## Mn8CN (Fm-3m)
HSE06 results
lowest zone-center optical phonon frequency (negative if imaginary): 107.0 cm⁻¹

## trigonal Ga2Al2N3P (P3m1)
PET-OMat-S (machine-learned potential) results
lowest zone-center optical phonon frequency (negative if imaginary): 84.62 cm⁻¹

## TaZnGe2 (P4/mmm)
PBEsol results
lowest zone-center optical phonon frequency (negative if imaginary): -68.95 cm⁻¹

## monoclinic Sr2IrCd (Cm), +0.75% biaxial strain parallel to (001)
MACE-MPA-0 (machine-learned potential) results
lowest zone-center optical phonon frequency (negative if imaginary): 66.26 cm⁻¹

## trigonal Nb3Co2Cu (P-3m1), uniaxially strained by +1% along [11-20]
PBEsol results
lowest zone-center optical phonon frequency (negative if imaginary): 109.0 cm⁻¹

## Mg2Y2ZnAu3 (I4mm)
HSE06 results
lowest zone-center optical phonon frequency (negative if imaginary): 44.72 cm⁻¹

## BaCa3Se4 (P4/mmm), at 6 GPa
PBEsol results
lowest zone-center optical phonon frequency (negative if imaginary): 42.53 cm⁻¹
average electronic part of the relative permittivity: 6.163
n_∞ (orientational average): 2.482
birefringence (n_e − n_o): 0.005

## Li2BiSbSe4 (P2/m)
rev-vdW-DF2 results
lowest zone-center optical phonon frequency (negative if imaginary): 36.68 cm⁻¹

## orthorhombic InSbS3 (Cmc21)
rVV10 results
lowest zone-center optical phonon frequency (negative if imaginary): 21.30 cm⁻¹

## tetragonal CaCuMnGe2 (I-4m2)
PET-OMat-S (machine-learned potential) results
lowest zone-center optical phonon frequency (negative if imaginary): 87.52 cm⁻¹

## tetragonal SrLiSF (P4/nmm)
PBEsol results
lowest zone-center optical phonon frequency (negative if imaginary): 106.8 cm⁻¹
average electronic part of the relative permittivity: 3.839
n_∞ (orientational average): 1.959
birefringence (n_e − n_o): -0.093

## hexagonal CdCu6Si (P-6m2)
PET-MAD-S 1.6 (machine-learned potential) results
lowest zone-center optical phonon frequency (negative if imaginary): 54.55 cm⁻¹

## orthorhombic Co2RhNi3Mg6 (Immm), -1% biaxial strain parallel to (001)
r2SCAN results
lowest zone-center optical phonon frequency (negative if imaginary): 86.07 cm⁻¹

## rhombohedral LaAl4AgS8 (R3m)
r2SCAN results
lowest zone-center optical phonon frequency (negative if imaginary): 31.94 cm⁻¹

## Ti4Cr (I4/m)
r2SCAN results
lowest zone-center optical phonon frequency (negative if imaginary): 54.33 cm⁻¹

## monoclinic CaGe3S4 (Pm), +1.2% biaxial strain parallel to (010)
rVV10 results
lowest zone-center optical phonon frequency (negative if imaginary): 37.17 cm⁻¹

## tetragonal AuFeI4 (I-4), keeping the AgFeI4 lattice
PBEsol results
lowest zone-center optical phonon frequency (negative if imaginary): 25.35 cm⁻¹

## monoclinic W2SnS3Se3 (Cm), -1.6% biaxial strain parallel to (001)
PET-OMat-S+D3(BJ) (machine-learned potential) results
lowest zone-center optical phonon frequency (negative if imaginary): 60.12 cm⁻¹

## monoclinic Cu2HgGeS2Te2 (C2), biaxially strained by +2% in the (010) plane, cell otherwise fixed
PBEsol results
lowest zone-center optical phonon frequency (negative if imaginary): 40.74 cm⁻¹

## monoclinic In3GaN2As2 (Cm), -0.5% biaxial strain parallel to (010)
PBEsol results
lowest zone-center optical phonon frequency (negative if imaginary): 41.95 cm⁻¹

## monoclinic Cs4AuHCl2 (P2/m), uniaxially strained by +0.5% along [010]
r2SCAN results
lowest zone-center optical phonon frequency (negative if imaginary): 23.01 cm⁻¹

## trigonal In3GaSb2As6 (P3m1), keeping the In3GaAl2As6 lattice
r2SCAN results
lowest zone-center optical phonon frequency (negative if imaginary): -52.00 cm⁻¹

## orthorhombic Zn5S2Se3 (Imm2), uniaxially strained by +2.4% along [010]
r2SCAN results
lowest zone-center optical phonon frequency (negative if imaginary): 58.67 cm⁻¹
average electronic part of the relative permittivity: 6.027
n_∞ (orientational average): 2.455

## HfVTi2S8 (P3m1)
rVV10 results
lowest zone-center optical phonon frequency (negative if imaginary): -129.7 cm⁻¹